Computed values

Crystal  Symmetry  Functional  Remark  ΔH_mix relative to CsSnBr3 (R-3c) and RbSnBr3 (R-3c) [meV atom⁻¹]
CsRbSn2Br6  R32  r²SCAN+D3(BJ)-ATM  doubtful: the cell and its end members may not have kept one structure  1.681